Computed values

β-SiC, Zn substitutional on Si, 3C polytype, charge +1, spin 3/2, about Td symmetry, nucleus: C with 4 Si at 1.89 Å, 2.95 Å from the atom with the most spin, mean of 12 alike by r2SCAN on HSE06 geometries -> Voronoi spin population of the atom 0.053 electrons
Ni(001)/P4mm-PbZr₀.₅Ti₀.₅O₃(001)/Ni(001) junction in short circuit, 17 cation planes, (Zr,Ti)O₂ outer planes, ordered alloy, electrodes of fcc Ni strained to the film lattice, abrupt interfaces and one polar domain by RPBE on r2SCAN+rVV10 geometries (remark: the same calculation in r2SCAN+rVV10 missed its lab check; carriers spilled into the film in r2SCAN+rVV10, so barriers and fields reflect a pinned band edge, not the interface; includes any change in the interface's bonding) -> electron barrier change ΔΦ_n upon polarization switching (away from the electrode minus toward it) 1.48 eV
gas-phase dissociative electron attachment e⁻ + MoCl2(NCMe) → MoCl(NCMe)⁻ (rearranged) + Cl, NCMe: acetonitrile by ωB97M-V//ωB97X-D3(BJ) (remark: not checked against measurements) -> 0 K thermochemical threshold energy 2.70 eV
MoP (space group P6̄m2), free-standing 3.02 nm thick (0001) film, 19-atomic-layer slab, Mo termination on both surfaces, ordered O overlayer adsorbed on the upper one at a coverage of 5.5 atoms/nm² by r²SCAN -> z(O) − z(highest film atom) 1.08 Å, minimum distance between adsorbed O and its nearest Mo neighbor 2.01 Å
PtAl₂ (space group Fm3̄m), Au diffusing by the vacancy mechanism, occupying the Al lattice site, associated with a missing Al atom by r²SCAN -> Bader charge on Au at the saddle point -0.96 e, transition-state gold magnetic moment 0 μ_B, relaxation volume ΔV_rel at the transition state -5.9 Å3, closest Au-Al contact in the saddle-point configuration 2.63 Å, closest Au-Pt contact in the saddle-point configuration 2.83 Å
wet-etch step in which aqueous F⁻ breaks the Si-Br bond of Si(SiH₃)₃-Br (a model cluster for silicon previously etched with a halogen), no extra explicit H2O, [etchant] = 1 M, direct route, no adduct by LC-ωPBE-D3(BJ)/SMD//B3LYP-D4 (remark: this method missed its lab check; rough, as its top isn't a saddle; with so few waters the barrier may be far off) -> Δ‡G at 25 °C (greatest increase from the reactants or any preceding local minimum) 24.1 kJ/mol, decadic logarithm of the Eyring–Polanyi rate per bond in s⁻¹ at 25 °C with etchant at 1 mol dm⁻³ 8.6
bare Mo(110), Cl atom (bonded to 3 Mo of the surface; one of 2 alike) of reacted AlMeCl2 (split into CH3Al (on Mo) and 2 × Cl (on Mo)), coverage 0.89 per nm² by r2SCAN+rVV10 (remark: other products may be lower) -> distance from Cl to the nearest surface Mo atom 2.50 Å, max. Cl-Mo bond length (adsorbate-substrate) 2.57 Å, z − z(top heavy atom of the adsorbate-free surface) 1.9 Å
a Ga vacancy near the interface of Si3N4 on the polar faces of Al0.25Ga0.75N, 5.8 Å into the Al0.25Ga0.75N from interface 1, the metal face, (0001), of Al0.25Ga0.75N against Si3N4, at a site bonded to 4 N, Fermi level at the VBM of Al0.25Ga0.75N, against α-Ga by HSE (remark: one site in one model; a broken-symmetry spin state; a hybrid's energy for a metal is a doubtful reference; not checked against measurements) -> defect formation energy E_f for q = +1 6.87 eV